First-principles data

Within DFT (PBEsol), MnFeIr4Ga8 (C2/m) is found to have a density of states N(E) averaged over approximately EF ± 0.4 eV of 0.481 states/eV per atom, a degree of spin polarisation around EF of -40.22 %, a frequency of the highest optical mode at Γ in the computed cell of 266.6 cm^-1, a largest atomic spin magnetic moment of 3.203 μ_B and a ΔH_mix relative to MnIr₂Ga₄ (R3̄m) and FeIr₂Ga₄ (R3̄m) of 0.121 meV per atom.
Within r2SCAN+D3(BJ), a Sb_{Pt} center in TiPtSe₃Te (P3m1) (substituted fraction x = 1/4) is found to have an a of 3.715 Å, a unit-cell edge length c of 11.95 Å, an average distance from the impurity site to the 6 nearest atoms of 2.762 Å and a volumetric strain based on volume per atom of 3.711 %.